First-principles data

vdW-DF-C09 gives Ag4Cu (I4/m) (remark: doubtful: it includes the strain energy of another functional's geometry) a formation energy of 0.08 eV/atom.
DFT (PBEsol) gives the neutral Al(i) defect in CsAlC2O6 (R-3) (40-site supercell, all Δμ = 0 relative to the elemental phases) an E_f of 3.16 eV.
DFT (PBEsol) gives a film with its surfaces parallel to the (110) planes of ScPt2In (~7 Å thick, outermost In replaced by Sn) (remark: doubtful) a D(E) averaged from about 0.2 eV below to about 0.2 eV above E_F of 0.458 states/eV per atom.
DFT (PBEsol) predicts that Hg2Zn3Te5 (010) (Cm) (t_film = 8.8 Å) has an EA of 3.85 eV.